{"compound": "TiCu7Al5", "space_group": "C2", "system": "neutral Al vacancy (next to 5 Al, 8 Cu and 1 Ti), 26-atom cell, from the pure elements", "method": "r²SCAN", "formation energy [eV]": 2.30}
{"compound": "MoN", "space_group": "Pm-3m", "system": "neutral B interstitial, 24-atom cell, Mo-rich", "method": "r2SCAN-L", "remark": "doubtful: it includes the strain energy of another functional's geometry", "formation energy [eV]": 0.10}